Calculated properties

DFT-r2SCAN gives BaIrPb (space group P4/nmm) (at 6 GPa) a lattice parameter a of 4.546 Å, a cell parameter along the c axis of 7.662 Å, a density of 11.26 g/cm^3, an avg. NN distance r_NN of 2.939 Å, a smallest first-neighbour distance of lead of 2.735 Å and a longest Pb–X distance (X = first-shell neighbor) of 2.735 Å.

DFT-r2SCAN gives Bi2WO6 (bismuth tungsten oxide) (space group C2/m) (uniaxial [010] strain of -4.5%) a lattice parameter a of 16.56 Å, a cell length b of 3.647 Å, a cell parameter along the c axis of 8.430 Å, a density of 9.325 g/cm^3, an avg. NN distance r_NN of 2.035 Å and a smallest first-neighbour distance of tungsten of 1.766 Å. As measured, unstrained Bi2WO6 (Pca21) has a density of 9.5 g/cm³.

DFT-HSE06 gives MgIn2Se2Te2 (space group C2) (under biaxial strain of -1.2% in the (001) plane) a lattice parameter a of 8.472 Å, a cell length b of 11.88 Å, a cell parameter along the c axis of 6.114 Å, a density of 4.923 g/cm^3, an avg. NN distance r_NN of 2.649 Å and a smallest first-neighbour distance of selenium of 2.589 Å.

DFT-HSE06 predicts that KMgBiI6 (space group P312) (pressurized to 3 GPa) has a lattice parameter a of 7.523 Å, a cell parameter along the c axis of 6.979 Å, a density of 5.019 g/cm^3, an avg. NN distance r_NN of 2.923 Å and a mean bond length between the I site and its 3 nearest neighbours of 3.056 Å.